## alpha-quartz silica, Si monovacancy adjacent to an As-for-Si substitution, charge state -3
r2SCAN results
remark: such values missed their lab check; an unsure alignment
initial-state chemical shift of the oxygen 1s binding energy for one atom 1.1 Å from the centre of the defect, referenced to the perfect lattice: -2.49 eV
initial-state chemical shift of the oxygen 1s binding energy for one atom 1.9 Å from the centre of the defect, referenced to the perfect lattice: -2.41 eV
initial-state chemical shift of the oxygen 1s binding energy for one atom 2.4 Å from the centre of the defect, referenced to the perfect lattice: -3.77 eV
initial-state chemical shift of the oxygen 1s binding energy for one atom 2.8 Å from the centre of the defect, referenced to the perfect lattice: -2.68 eV
initial-state chemical shift of the oxygen 1s binding energy for one atom 2.9 Å from the centre of the defect, referenced to the perfect lattice: -2.12 eV
initial-state chemical shift of the oxygen 1s binding energy for one atom 3.0 Å from the centre of the defect, referenced to the perfect lattice: -5.55 eV

## sapphire (alumina), Cu-for-Al substitution, charge state -2
r2SCAN results
remark: such values missed their lab check
initial-state O 1s core-level binding-energy shift relative to the perfect crystal, averaged over 3 atoms 1.9 Å from the defect center: -1.36 eV
initial-state O 1s core-level binding-energy shift relative to the perfect crystal, averaged over 3 atoms 2.5 Å from the defect center: -1.75 eV
initial-state O 1s core-level binding-energy shift relative to the perfect crystal, averaged over 3 atoms 3.0 Å from the defect center: -0.63 eV
initial-state chemical shift of the oxygen 1s binding energy for one atom 4.2 Å from the centre of the defect, referenced to the perfect lattice: -0.98 eV